When YFe2Co3 (P6/mmm) is calculated with DFT (PBE), the average volume per atom is 14.2 A^3/atom. When MnB2O4 (No. 5) is calculated with r²SCAN+U, the net spin moment is 0.00 μ_B/atom. When Mg2CdF6 (P-31m) is calculated with r2SCAN meta-GGA, the ΔHf is -3.36 eV per atom. We ran r²SCAN+rVV10 on Fe2RhCl6 (Pnnm) and found that its average volume per atom is 19.8 A^3/atom. When AgInSe2 (Pna21) is calculated with HSE06 hybrid DFT, the calculated minimum direct band gap is 1.05 eV. In the lab, AgInSe2 (chalcopyrite, I-42d) shows a band gap of 1.24 eV (300 K). When Tl4SnTe2Se (No. 140) is calculated with DFT (PBE), the ρ_calc is 8.27 g cm⁻³, the formation energy ΔEcp relative to the most competing phases is 49 meV per atom, the cohesive energy Ec is 2.62 eV per atom and the DOS at the Fermi level is 0.012 per eV per atom. We ran r²SCAN+rVV10 on TlAgCdSe2 (Pmc21) and found that its net spin moment is 0.00 μ_B/atom. When LiSmSb2 (No. 139) is calculated with r2SCAN meta-GGA (remark: 4f levels left out), the calculated E_gap is 0.00 eV. We ran r²SCAN+rVV10 on K3Si5B11 (Cm) and found that its average volume per atom is 13.7 A^3/atom. When CePtBe (Pnma) is calculated with r2SCAN meta-GGA (remark: the magnetic order is undecided), the largest atomic magnetic moment is 0.75 μ_B, the magnetization is 0.18 T, the unsigned degree of spin polarisation at EF is 60 % and the energy of the lowest non-ferromagnetic order relative to the ferromagnetic state is 1 meV per magnetic atom. We ran r²SCAN+rVV10 on Co3Mn4S6Br2 (No. 115) and found that its net spin moment is 0.00 μ_B/atom. When Si3(NH3)H3NBr6 (No. 1) is calculated with HSE06 hybrid DFT, the calculated minimum direct band gap is 5.50 eV. We ran r²SCAN+U on Fe2TiO5 (Cc) and found that its largest altermagnetic band splitting is 0.20 eV, its average altermagnetic spin splitting is 0.053 eV and its E(lowest non-altermagnetic order) − E(lowest altermagnetic order) is 31.9 meV per magnetic atom. When NaMnCrO4 (No. 74) is calculated with DFT (PBE), the ΔHf is -1.83 eV per atom. We ran r2SCAN meta-GGA on ScMgRuH6 (F-43m) and found that its net spin moment is 0.00 μ_B/atom. We ran r2SCAN meta-GGA on VO2 (Pbcn) and found that its ρ_calc is 4.74 g cm⁻³, its formation energy ΔEcp relative to the most competing phases is 9 meV per atom, its cohesive energy Ec is 6.08 eV per atom and its DOS at the Fermi level is 0.15 per eV per atom. In experiments on VO2 (monoclinic, P21/c), the cohesive energy is 5.9241 eV per atom (0 K). In experiments on VO2 (P21/c), the density is 4.65 g/cm³ (specific gravity).